Calculated properties

CdZn4Se4S (Imm2) by r²SCAN -> lattice thermal conductivity in its best direction at 300 K by the Boltzmann equation in r2SCAN 11.05 W/(m K)
MgCdSi2P4 (I-4) by r2SCAN+rVV10 -> lattice thermal conductivity in its best direction at 300 K by the Boltzmann equation in r2SCAN 14.10 W/(m K), share of the lattice thermal conductivity in r2SCAN with dispersion forces at 300 K that is left in grains of 50 nm 30.5 %
ordered Ge0.5Si0.5O2 (P3_121), temperature: 300 by r²SCAN -> lattice thermal conductivity in its best direction at 300 K by the Boltzmann equation in r2SCAN 9.40 W/(m K), mean lattice thermal conductivity with one isotope of each element at 300 K by the Boltzmann equation in r2SCAN 6.39 W/(m K), share of the heat-carrying phonons' scattering that is by four-phonon collisions at 300 K by the Boltzmann equation in r2SCAN 22.0 %, free path beyond which half of the heat is carried at 300 K by the Boltzmann equation in r2SCAN 41.1 nm, lattice thermal conductivity along a at 300 K by the Boltzmann equation in r2SCAN 4.82 W/(m K), lattice thermal conductivity along b at 300 K by the Boltzmann equation in r2SCAN 4.82 W/(m K)
TiSn9O20 (Cmmm), temperature: 300 by r²SCAN -> lattice thermal conductivity in its best direction at 300 K by the Boltzmann equation in r2SCAN 29.60 W/(m K), mean lattice thermal conductivity with one isotope of each element at 300 K by the Boltzmann equation in r2SCAN 26.10 W/(m K), share of the heat-carrying phonons' scattering that is by four-phonon collisions at 300 K by the Boltzmann equation in r2SCAN 3.9 %, free path beyond which half of the heat is carried at 300 K by the Boltzmann equation in r2SCAN 76.9 nm, lattice thermal conductivity along a at 300 K by the Boltzmann equation in r2SCAN 21.62 W/(m K), lattice thermal conductivity along b at 300 K by the Boltzmann equation in r2SCAN 24.30 W/(m K)